First-principles data

- MgSnO3 in R3c: HSE06 calculated direct gap Eg^dir 4.36 eV, crystallographic density Dx 5.73 g cm⁻³, decomposition energy ΔEd (compound minus competing phases) 13 meV per atom
- YMgHg2 in Fm-3m: r²SCAN ρ(300 K) for 8 nm × 8 nm wire from r2SCAN 21.3 micro-ohm cm
- CdSnF4 in Aem2: r²SCAN+rVV10 calculated energy gap 2.52 eV
- Nb3AsTeI5 in Pm: r²SCAN+rVV10 calculated energy gap 0.47 eV
- CaS2 in I4/mcm: r²SCAN+D3 cell volume per atom 20.5 A^3/atom
- NaAg2SbO4 in P2/c, temperature: 300: r²SCAN κL along the highest-κ direction at 300 K (r2SCAN, BTE) 1.79 W m-1 K-1, lattice contribution to the thermal conductivity along the least conducting axis at 300 K, calculated by solving the BTE with the r²SCAN functional 0.97 W m-1 K-1, anisotropy factor κ_lat(max)/κ_lat(min) at T = 300 K from the BTE with the r2SCAN meta-GGA 1.84, direction-averaged phonon thermal conductivity of the isotopically pure crystal at 300 K from the Boltzmann transport equation with r2SCAN 1.28 W m-1 K-1, mean relative phonon linewidth at 300 K (r2SCAN) 4.7 %, proportion of the phonon thermal conductivity due to interband tunnelling at 300 K in r2SCAN 22 %
- SrTlIn3 in I-4m2: r²SCAN calculated energy gap 0.00 eV
- titanite-type CaAlTaO5: r²SCAN net magnetic moment μ 0.00 Bohr magnetons per atom
- phenakite-type Li2BeF4: r²SCAN+rVV10 minimum optical phonon frequency at q = 0 65 cm^-1, wavenumber of the highest vibrational mode at the Brillouin zone center with TO–LO splitting 925 cm^-1
- TaNS in Pmmn: HSE06 calculated energy gap 1.63 eV
- MgAl2B4 in Immm: PBEsol crystallographic density Dx 3.01 g cm⁻³, density of states at the Fermi level 0.12 per eV per atom
- ZrNb2GeC2 in P63/mmc: PBEsol fully quasi-harmonic average linear thermal expansivity at 300 K using the PBEsol functional 6.7 10⁻⁶/K, PBEsol percentage of the other modes' thermal expansion cancelled at 300 K by phonons that stiffen on expansion 0.0 %